Computed values

Calculations on a Pt-for-Al substitution in aluminum nitride (charge +2, spin 1/2, about Cs symmetry, nucleus: Al with 4 N at 1.86 to 1.90 Å, 3.23 Å from the atom with the most spin, mean of 2 alike) with PBEsol on HSE06 geometries (remark: the isotropic part lacks core polarization) yield an isotropic ²⁷Al HFCC of 7.34 MHz and an axial part b of the aluminum-27 hyperfine interaction (A∥ = A_iso + 2b) of 1.89 MHz.
With PBEsol on HSE06 geometries, we obtain for a pair made of a Hf-for-Al substitution and an Al vacancy in sapphire (alumina) (charge +1, spin 3/2, about C1 symmetry, nucleus: Al with 6 O at 1.83 to 1.96 Å, 3.71 Å from the atom with the most spin) (remark: the ground state is unsure; the isotropic part lacks core polarization) an isotropic ²⁷Al HFCC of -10.2 MHz and an axial part b of the aluminum-27 hyperfine interaction (A∥ = A_iso + 2b) of -0.37 MHz.